Computed values

NpS<sub>2</sub> in P4/nmm by DFT (PBEsol) → lowest zone-centre optic mode frequency (negative when imaginary) 70.13 cm⁻¹
BaLi<sub>4</sub>Y<sub>4</sub> in I4/mmm by r2SCAN meta-GGA → lowest zone-centre optic mode frequency (negative when imaginary) -67.46 cm⁻¹
W<sub>5</sub>TaNi<sub>2</sub> in P-4m2 by EAM (force field) → lowest zone-centre optic mode frequency (negative when imaginary) 95.84 cm⁻¹
Y<sub>4</sub>Co<sub>2</sub>Sn<sub>5</sub> in C2/m by SevenNet-0 (machine-learned potential) → lowest zone-centre optic mode frequency (negative when imaginary) 44.94 cm⁻¹
Ni3GeSi2 in Pmm2 by PET-OMat-S (machine-learned potential) (remark: doubtful) → lowest zone-centre optic mode frequency (negative when imaginary) 75.56 cm⁻¹
CoCu6 in Fmmm by MACE-MPA-0 (machine-learned potential) → lowest zone-centre optic mode frequency (negative when imaginary) -56.30 cm⁻¹
Rb<sub>3</sub>NbTe<sub>4</sub> in I-43m by DFT (PBEsol) → lowest zone-centre optic mode frequency (negative when imaginary) 37.40 cm⁻¹, optical anisotropy Δn (n<sub>e</sub> − n<sub>o</sub>) 0.000
MgCd<sub>7</sub>SeTe<sub>7</sub> in Pmm2 by SevenNet-0 (machine-learned potential) → lowest zone-centre optic mode frequency (negative when imaginary) 29.08 cm⁻¹
plutonium(III) oxysulfide in P-3m1, +2.4% uniaxial strain along [0001] by r2SCAN meta-GGA → lowest zone-centre optic mode frequency (negative when imaginary) 80.24 cm⁻¹
C<sub>26</sub>H<sub>28</sub>N<sub>4</sub>O<sub>2</sub> in P2<sub>1</sub>/c, at 0.5 GPa by PET-OMat-S+D3(BJ) (machine-learned potential) → lowest zone-centre optic mode frequency (negative when imaginary) 42.20 cm⁻¹
LiO<sub>2</sub>I in P4<sub>2</sub>/ncm by SevenNet-l3i5+D3(BJ) (machine-learned potential) → lowest zone-centre optic mode frequency (negative when imaginary) 62.76 cm⁻¹
Sn<sub>3</sub>Ge<sub>2</sub>Si in P3m1 by MACE-MPA-0 (machine-learned potential) → lowest zone-centre optic mode frequency (negative when imaginary) 20.84 cm⁻¹